| formula | case | method | remark | result |
|---|---|---|---|---|
| Mg-doped GaSb (F-43m, 2.7×10²⁰ cm⁻³, 1.56% of Ga sites substituted) | without spin-orbit coupling, r2SCAN+rVV10 cell size and shape kept as before doping, periodically spaced neutral dopants | DFT (r2SCAN) | the same calculation in HSE06 missed its lab check | computed shift in band-gap energy when the undoped host is given as many holes, balanced by a uniform negative background charge 0.000 eV; blue shift of the absorption edge of the undoped host at the same hole concentration in jellium 0.308 eV; hole optical mass in the jellium-doped pure host at equal carrier density 0.305 mₑ; unscreened ħω_p (undoped host, same hole concentration in jellium) 1.12 eV |
| thermal ALD of ZrSi2 on Si-terminated ZrSi2(021) (axes c < a < b) from Zr(CH3)2Cp2, then SiH3CH3 | doses: 10 Pa for 2 s then 100 Pa for 10 s, with 5 s purges | a mean-field microkinetic model on rev-vdW-DF2 (worse than guessing on published processes) | this model missed its lab check; the model has no sink for the precursor's carbon, so any that stays limits growth; no growth of ZrSi2, with solid SiC favoured; that may be false, as this functional puts deposition too far uphill | net areal density of Si atoms added per cycle at 100 °C 0.00 atoms/nm²; net areal density of Zr atoms added per cycle at 100 °C 0.00 atoms/nm²; net areal density of Si atoms added per cycle at 200 °C 0.00 atoms/nm²; net areal density of Zr atoms added per cycle at 200 °C 0.00 atoms/nm² |